Simulation summary

DFT (PBEsol) run on YFe4Sn6 (I-42m), (001) surface, 4.7 Å film finished: vacuum work function = 4.17 eV
DFT (r2SCAN) run on PtCoW (Imm2, No. 44), (110) face, 10.9 Å thick layer finished: vacuum work function = 5.18 eV
hybrid DFT (HSE06) run on TaWN (P4/nmm), (100) surface, 7.7 Å film finished: vacuum work function = 3.91 eV
DFT (r2SCAN) run on HfCrAl4 (Pmma), (001) surface, 13.1 Å film finished: vacuum work function = 4.19 eV
r2SCAN+rVV10 run on NiPd2Sc3 (P-3m1, No. 164), (10-10) face, 3.9 Å thick layer finished: vacuum work function = 2.93 eV
DFT (PBEsol) run on Sn2Sc6O (Fm-3m, No. 225), (111) face, 5.1 Å thick layer finished: vacuum work function = 3.79 eV
DFT (r2SCAN) run on Pt8Co (I4/mmm, No. 139), (110) face, 17.5 Å thick layer (remark: doubtful: the cells may be in different spin or electronic states, so their differences needn't come from the stated change) finished: vacuum work function = 5.61 eV
DFT (PBEsol) run on GaMn3 (P63/mmc, No. 194), (10-10) face, 8.8 Å thick layer (remark: not the ground state; doubtful) finished: vacuum work function = 4.68 eV